We ran PBEsol ΔSCF on r²SCAN geometries on Rh_Hf in monoclinic HfZrO4 (HZO) (Pc) (polar orthorhombic phase, Hf and Zr in alternate (001) planes, charge -3, atom: Rh with 4 O at 2.00 to 2.08 Å and 2 Zr at 2.74 to 2.85 Å, part of the defect) (remark: such values missed their lab check, which had only other elements) and found that its core-level Rh 3d binding-energy shift (relative to Rh on Hf's site at charge -1) is -2.09 eV.